Simulation summary

1. chalcopyrite CuBSe2 [I-42d], -4.5% biaxial strain in the (001) plane: HSE06 hybrid DFT theoretical bandgap 2.6 eV
2. BiHPbZn [P3m1, #156]: HSEsol theoretical bandgap 0.0 eV